At the GGA-PBEsol level, rhombohedral Hg2Be3S2Se3 in R3m shows a density of 6.045 g/cm³, a mean distance to the nearest neighbour of 2.261 Å, a lattice constant a of 3.782 Å, a lattice constant c of 48.52 Å and a mean distance from the Be site to its 4 nearest neighbours of 2.253 Å.

According to GGA-PBE, tetragonal InLiO in P4/mmm ((110)-plane biaxial strain: +0.8%) has a density of states within about 0.2 eV of the Fermi level of 0.141 states/eV per atom.